Relaxed structures from a DFT study of the reaction HCl(g) → Cl* + H* (dissociative adsorption) at two atoms of one trimer (bare As and bare As) on clean GaAs(111)B-2×2

They can include metastable forms and reference structures, such as a clean host or a free molecule. Learned potentials proposed many of the starting structures, and made any amorphous part.

A slab (As48ClGa36H19), relaxed in r2SCAN+rVV10 with the first 45 atoms held:
104
Lattice="13.834 0 0 6.917 11.9806 0 0 0 30" pbc="T T F"
H 3.171 0.087 6
H 5.406 1.204 6
H 12.173 2.704 6
H 10.088 4.08 6
H 12.323 5.197 6
H 5.256 6.697 6
H 17.005 8.073 6
H 5.406 9.191 6
H 12.173 10.691 6
As 4.611 0 6.51
As 11.528 3.994 6.51
As 4.611 7.987 6.51
H 11.528 0 7.4
H 1.153 1.997 7.4
H 8.07 1.997 7.4
H 4.611 3.994 7.4
H 8.07 5.99 7.4
H 14.987 5.99 7.4
H 11.528 7.987 7.4
H 8.07 9.984 7.4
H 14.987 9.984 7.4
Ga 4.611 0 8.97
Ga 11.528 0 8.97
Ga 1.153 1.997 8.97
Ga 8.07 1.997 8.97
Ga 4.611 3.994 8.97
Ga 11.528 3.994 8.97
Ga 8.07 5.99 8.97
Ga 14.987 5.99 8.97
Ga 4.611 7.987 8.97
Ga 11.528 7.987 8.97
Ga 8.07 9.984 8.97
Ga 14.987 9.984 8.97
As 0 0 9.785
As 6.917 0 9.785
As 3.458 1.997 9.785
As 10.375 1.997 9.785
As 6.917 3.994 9.785
As 13.834 3.994 9.785
As 3.459 5.99 9.785
As 10.376 5.99 9.785
As 6.917 7.987 9.785
As 13.834 7.987 9.785
As 10.376 9.984 9.785
As 17.293 9.984 9.785
Ga 13.781 -0.001 12.2
Ga 3.501 2.019 12.225
Ga 10.419 1.976 12.225
Ga 6.863 3.994 12.2
Ga 3.5 5.967 12.225
Ga 10.415 6.01 12.223
Ga 13.786 7.988 12.198
Ga 10.416 9.966 12.222
Ga 17.334 10.007 12.225
Ga 6.898 0.005 12.269
Ga 13.815 3.988 12.268
Ga 6.891 7.987 12.268
As 2.297 0.002 12.836
As 9.214 3.993 12.836
As 16.137 7.987 12.837
As 9.231 0.002 13.08
As 5.771 2.005 13.133
As 12.688 1.987 13.136
As 2.314 3.992 13.08
As 5.769 5.981 13.132
As 12.69 5.996 13.115
As 9.226 7.988 13.066
As 5.77 9.993 13.133
As 12.689 9.979 13.118
Ga 2.304 0.001 15.193
Ga 9.22 3.993 15.195
Ga 16.14 7.988 15.195
Ga 9.404 0.001 15.584
Ga 12.593 1.836 15.622
Ga 5.68 2.155 15.619
Ga 2.486 3.987 15.583
Ga 5.665 5.838 15.617
Ga 12.608 6.113 15.592
Ga 9.367 7.984 15.56
Ga 12.605 9.861 15.595
Ga 19.506 10.138 15.619
As 4.523 0.004 16.192
As 1.196 1.92 16.194
As 8.116 2.071 16.193
As 11.441 3.988 16.19
As 8.105 5.916 16.183
As 15.033 6.06 16.18
As 18.354 7.988 16.2
As 15.03 9.913 16.186
As 8.112 10.057 16.183
As 11.52 7.984 16.667
As 4.601 3.993 16.768
As 18.434 11.978 16.772
As 1.596 1.223 18.513
As 8.518 2.766 18.511
As 10.667 4.02 18.513
As 8.517 5.257 18.507
As 15.401 6.738 18.505
As 17.552 7.985 18.516
As 15.399 9.223 18.509
As 8.519 10.713 18.508
As 10.665 11.957 18.515
H 11.468 7.961 18.96
Cl 11.435 7.939 20.278

A slab (As48ClGa36H19), relaxed in r2SCAN+rVV10 with the first 45 atoms held:
104
Lattice="13.834 0 0 6.917 11.9806 0 0 0 30" pbc="T T F"
H 3.171 0.087 6
H 5.406 1.204 6
H 12.173 2.704 6
H 10.088 4.08 6
H 12.323 5.197 6
H 5.256 6.697 6
H 17.005 8.073 6
H 5.406 9.191 6
H 12.173 10.691 6
As 4.611 0 6.51
As 11.528 3.994 6.51
As 4.611 7.987 6.51
H 11.528 0 7.4
H 1.153 1.997 7.4
H 8.07 1.997 7.4
H 4.611 3.994 7.4
H 8.07 5.99 7.4
H 14.987 5.99 7.4
H 11.528 7.987 7.4
H 8.07 9.984 7.4
H 14.987 9.984 7.4
Ga 4.611 0 8.97
Ga 11.528 0 8.97
Ga 1.153 1.997 8.97
Ga 8.07 1.997 8.97
Ga 4.611 3.994 8.97
Ga 11.528 3.994 8.97
Ga 8.07 5.99 8.97
Ga 14.987 5.99 8.97
Ga 4.611 7.987 8.97
Ga 11.528 7.987 8.97
Ga 8.07 9.984 8.97
Ga 14.987 9.984 8.97
As 0 0 9.785
As 6.917 0 9.785
As 3.458 1.997 9.785
As 10.375 1.997 9.785
As 6.917 3.994 9.785
As 13.834 3.994 9.785
As 3.459 5.99 9.785
As 10.376 5.99 9.785
As 6.917 7.987 9.785
As 13.834 7.987 9.785
As 10.376 9.984 9.785
As 17.293 9.984 9.785
Ga 13.782 0.001 12.199
Ga 3.501 2.018 12.225
Ga 10.416 1.977 12.224
Ga 6.865 3.994 12.199
Ga 3.499 5.97 12.224
Ga 10.416 6.012 12.225
Ga 13.782 7.988 12.2
Ga 10.416 9.963 12.225
Ga 17.334 10.006 12.225
Ga 6.897 0 12.27
Ga 13.814 3.994 12.27
Ga 6.896 7.987 12.27
As 2.3 0 12.835
As 9.216 3.994 12.836
As 16.133 7.987 12.835
As 9.23 0.001 13.078
As 5.771 2.006 13.13
As 12.687 1.989 13.129
As 2.313 3.994 13.078
As 5.77 5.982 13.129
As 12.688 5.999 13.13
As 9.23 7.987 13.078
As 5.771 9.992 13.129
As 12.687 9.975 13.13
Ga 2.309 -0.001 15.192
Ga 9.222 3.995 15.193
Ga 16.142 7.988 15.192
Ga 9.403 0.003 15.579
Ga 12.594 1.835 15.611
Ga 5.674 2.153 15.613
Ga 2.488 3.995 15.579
Ga 5.675 5.834 15.612
Ga 12.596 6.152 15.613
Ga 9.403 7.989 15.58
Ga 12.593 9.828 15.613
Ga 19.509 10.139 15.611
As 4.528 0 16.189
As 1.199 1.925 16.177
As 8.114 2.069 16.184
As 11.449 3.994 16.18
As 8.113 5.92 16.182
As 15.033 6.064 16.184
As 18.362 7.987 16.188
As 15.032 9.913 16.179
As 8.114 10.057 16.182
As 4.602 3.994 16.765
As 11.518 7.989 16.766
As 18.435 11.978 16.763
As 3.741 0.002 18.506
As 1.591 1.246 18.496
As 8.501 2.751 18.506
As 10.647 4 18.487
As 8.497 5.241 18.505
As 15.427 6.751 18.503
As 17.577 7.993 18.505
As 15.426 9.237 18.498
As 8.507 10.739 18.501
H 10.526 4.148 21.141
Cl 9.63 4.124 22.065

A slab (As48ClGa36H19), relaxed in r2SCAN+rVV10 with the first 45 atoms held:
104
Lattice="13.834 0 0 6.917 11.9806 0 0 0 30" pbc="T T F"
H 3.171 0.087 6
H 5.406 1.204 6
H 12.173 2.704 6
H 10.088 4.08 6
H 12.323 5.197 6
H 5.256 6.697 6
H 17.005 8.073 6
H 5.406 9.191 6
H 12.173 10.691 6
As 4.611 0 6.51
As 11.528 3.994 6.51
As 4.611 7.987 6.51
H 11.528 0 7.4
H 1.153 1.997 7.4
H 8.07 1.997 7.4
H 4.611 3.994 7.4
H 8.07 5.99 7.4
H 14.987 5.99 7.4
H 11.528 7.987 7.4
H 8.07 9.984 7.4
H 14.987 9.984 7.4
Ga 4.611 0 8.97
Ga 11.528 0 8.97
Ga 1.153 1.997 8.97
Ga 8.07 1.997 8.97
Ga 4.611 3.994 8.97
Ga 11.528 3.994 8.97
Ga 8.07 5.99 8.97
Ga 14.987 5.99 8.97
Ga 4.611 7.987 8.97
Ga 11.528 7.987 8.97
Ga 8.07 9.984 8.97
Ga 14.987 9.984 8.97
As 0 0 9.785
As 6.917 0 9.785
As 3.458 1.997 9.785
As 10.375 1.997 9.785
As 6.917 3.994 9.785
As 13.834 3.994 9.785
As 3.459 5.99 9.785
As 10.376 5.99 9.785
As 6.917 7.987 9.785
As 13.834 7.987 9.785
As 10.376 9.984 9.785
As 17.293 9.984 9.785
Ga 13.779 0.004 12.199
Ga 3.493 2.018 12.223
Ga 10.42 1.986 12.226
Ga 6.875 4.002 12.202
Ga 3.501 5.968 12.224
Ga 10.418 6.009 12.226
Ga 13.781 7.982 12.198
Ga 10.413 9.961 12.224
Ga 17.338 9.999 12.223
Ga 13.811 3.995 12.27
Ga 6.897 7.987 12.27
Ga 13.81 11.973 12.268
As 2.297 -0.001 12.834
As 16.132 7.985 12.834
As 9.219 3.996 12.862
As 9.231 0 13.065
As 5.771 2.006 13.118
As 12.688 1.989 13.131
As 2.311 3.994 13.08
As 5.77 5.983 13.129
As 12.688 5.998 13.131
As 9.229 7.986 13.077
As 5.772 9.993 13.13
As 12.685 9.971 13.127
Ga 9.267 4.042 15.226
Ga 16.142 7.974 15.19
Ga 9.208 11.978 15.19
Ga 12.579 1.874 15.614
Ga 5.602 2.149 15.593
Ga 2.477 3.996 15.584
Ga 5.7 5.84 15.611
Ga 12.578 6.12 15.616
Ga 9.391 7.977 15.579
Ga 12.589 9.818 15.607
Ga 19.509 10.135 15.614
Ga 16.349 11.927 15.559
As 8.085 2.027 16.078
As 1.19 1.925 16.18
As 8.114 5.932 16.245
As 15.023 6.06 16.183
As 18.362 7.983 16.185
As 15.028 9.896 16.18
As 8.111 10.052 16.183
As 11.429 11.967 16.187
As 11.458 3.998 16.281
As 11.526 0.007 16.758
As 4.599 4.005 16.761
As 11.514 7.98 16.754
As 8.576 2.874 18.288
As 3.733 0.002 18.507
As 1.583 1.245 18.5
As 15.431 6.738 18.503
As 17.581 7.981 18.504
As 15.43 9.224 18.502
As 8.499 10.739 18.503
As 10.679 4.016 18.714
As 8.48 5.283 18.654
H 8.11 2.131 19.507
Cl 9.256 3.978 21.067
